Compound, Symmetry, Method, Absolute c-axis piezoelectric strain coefficient d_33 [pC/N]
Si3C4, Pna21, "r²SCAN, for one domain at 0 K", 0.1